Simulation summary

* AlB2-type MgB₂, titanium replacing magnesium (TiMg), 1 in 8: r²SCAN-L substitution energy E_sub -2.00 eV
* BaCu2O2 (space group I41/amd), Cs substituting for Ba, 1 in 6: r2SCAN meta-GGA substitution energy E_sub 2.95 eV
* CuLuO₂ (space group P6₃/mmc, hexagonal), titanium replacing lutetium (TiLu), 1 in 8: DFT (PBEsol) substitution energy E_sub 2.25 eV
* BaLaAu2Zn2 (space group P-3m1), Ga substituting for Zn, 1 in 8: r2SCAN meta-GGA substitution energy E_sub -0.30 eV
* Bi₃Sr₂ (space group C2/m, monoclinic), silver replacing bismuth (AgBi) (9-fold site), 1 in 15: DFT (PBEsol) substitution energy E_sub 0.23 eV
* Cu₂MgSiS₂Se₂ (space group Fmm2, orthorhombic), antimony replacing silicon (SbSi), 1 in 4: r2SCAN meta-GGA substitution energy E_sub 2.21 eV
* orthorhombic SrGe₂, lanthanum replacing strontium (LaSr) (9-fold site), 1 in 8: HSE06 hybrid DFT (remark: doubtful: it includes the strain energy of another functional's geometry) substitution energy E_sub -0.23 eV
* HgAg₂GeSSe₃ (space group Cm, monoclinic), bismuth replacing germanium (BiGe), 1 in 4: r²SCAN+rVV10+SOC (remark: doubtful: it includes the strain energy of another functional's geometry) substitution energy E_sub 1.32 eV